Calculated properties

Compound  Symmetry  Method  Result
Li3SnF6  R-3  r2SCAN+rVV10  energy of formation -2.90 eV/atom
Tc4Ti2V3  #164  r2SCAN meta-GGA  net moment 0.00 μB/atom